crystal & symmetry & functional & remark & ΔE_mix vs. I-4 Li2TlAlSe4 and I-4 Li2TlAlS4 [meV/atom] \\
\hline
Li4Tl2Al2Se3S5 & P1 & hybrid DFT (HSE06) & doubtful: it includes the strain energy of another functional's geometry & 4.410 \\